Computed values

Crystal; Case; Functional; Remark; E_seg at the most favorable segregation site, relative to a substitutional site in bulk Al (negative if bound) [eV]
Ti impurity in the Σ5 (001) twist GB of fcc Al; Γ = 1/0.80 atoms/nm²; RPBE; "the same calculation in r2SCAN missed its lab check; may depend on the cell's size"; -0.22